First-principles data

formula & space group & system & functional & remark & result \\
\hline
gas-phase ion-pair formation e⁻ + Zr(SiH3)(OMe)3 → Zr(OMe)3⁺ + SiH3⁻ + e⁻ & - & - & B2GP-PLYP-D3(BJ)//ωB97X-D3(BJ) & not checked against measurements & reaction threshold energy from thermochemistry at 0 K 7.28 eV \\
TiN & Fm-3m, No. 225 & under uniaxial compression along [111], all other stress components relaxed & RPBE & not checked against measurements & theoretical compressive strength at the first true-stress peak 66.1 GPa; engineering compressive strain at the ideal compressive strength 19.3 % \\
beta-Si3N4 & - & C_Si-Mg_Si complex, charge 0, C1 symmetry, local vibrational mode: the 4th highest of 4 found about its light atoms, mostly of atoms other than the defect's C, in a phonon gap & r²SCAN & further local modes may be missing; may lie within the host's longitudinal optical band & fraction of the mode's kinetic energy on a nearby N atom (larger contribution of 2 such atoms) 0.23; fraction of the mode's kinetic energy on one N atom 1.32 Å from the defect C atom 0.18; fraction of the mode's kinetic energy on a nearby N atom (smaller contribution of 2 such atoms) 0.15; fraction of the mode's kinetic energy on one N atom 1.40 Å from the defect C atom 0.10; fraction of the mode's kinetic energy on a nearby Si atom 0.08; mode kinetic energy fraction on the defect C 0.03 \\
4H-SiC & P63mc & F on C's site next to interstitial O, in its lowest form at each charge & HSE06 & not checked against measurements & thermodynamic transition level ε(+1/0) relative to the valence band maximum at a hydrostatic volumetric strain of -1.5% 2.792 eV; thermodynamic transition level ε(+1/0) relative to the valence band maximum at a hydrostatic volumetric strain of +1.5% 2.760 eV; (+1/0) charge transition level above the VBM at -2% biaxial strain in the (001) plane 2.869 eV; (+1/0) charge transition level above the VBM at +2% biaxial strain in the (001) plane 2.544 eV; defect level E(+1/0) − E_v in the most stable orientation, uniaxially stressed along [100] to -1% strain 2.802 eV; defect level E(+1/0) − E_v in the most stable orientation, uniaxially stressed along [100] to +1% strain 2.745 eV \\
tetragonal (P42/nmc) HfO2 with Ti on 6.25% of the cation sites & - & clamped to the polar phase's (111) plane at -3% biaxial strain, in its own lowest orientation, one quasi-random Hf30Ti2O64 cell & r²SCAN & not checked against measurements; the tetragonal cell is distorted, and is tetragonal only on average & theoretical band gap (counting any defect levels) 3.8 eV \\
the reaction HCOOH* → HCO* + OH* on Rh(111) precovered with 9.9 CO per nm² & - & 1.01 nm² cell & rev-vdW-DF2 & this method missed its lab check on clean surfaces' barriers; the barrier may be too high, as the path starts above the reactants' lowest state & barrier height from the adsorbed reactant to the transition state 1.48 eV; reverse activation barrier from the separately adsorbed products 0.66 eV; E_a,app (from the gas-phase reactant) 0.59 eV \\
a-InGaZnO (In:Ga:Zn = 1:3:2) & - & Ga atom (neighbours O at 1.84, 1.88, 1.90, 2.09 and 2.10 Å; nearest metal Zn at 3.04 Å; 4.66 Å from the defect) at an O vacancy holding one H (charge 0; as H on metal; the missing O was bonded to 1 In and 2 Ga; nearest metals Ga at 1.6 Å, Ga at 1.9 Å, In at 2.5 Å, Zn at 3.3 Å and In at 3.5 Å) & HSE06 on r²SCAN geometries & not checked against measurements; a learned potential made the glass; it may ionize in a larger cell; this method's Ga and In couplings were 30 to 70% too small in two measured radicals; the isotropic part lacks core polarization; this form is never the stable one in HSE06 & isotropic ⁶⁹Ga hyperfine interaction A_iso 80.5 MHz; gallium-69 principal hyperfine value of least magnitude 77.5 MHz; principal ⁶⁹Ga HFCC (middle in magnitude) 77.7 MHz; largest-magnitude ⁶⁹Ga A-tensor principal component 86.1 MHz \\
the reaction SiI3OC(CH3)(CHC(CH3)(O))* → SiI2OC(CH3)(CHC(CH3)(O))* + I* on Si-terminated CoSi2(111) & - & - & rev-vdW-DF2 & not checked against measurements; a lower, chelated state may have been missed & reaction energy with each species adsorbed separately -1.63 eV \\